Computed values

Crystal; Space group; Functional; Formation enthalpy [eV/atom]; observed
tetragonal CdZn3S4; I-42m; r²SCAN+rVV10; -0.9; -
rhombohedral Ti2Tc2O11; R-3m; r²SCAN+rVV10; -2.2; -
hexagonal Co5As2; P6_3cm; r²SCAN; 0.0; Co5As2 (phase not stated): formation enthalpy -111.3 kJ/mol
trigonal Hf9C6As4; P-3m1; PBEsol; -0.9; -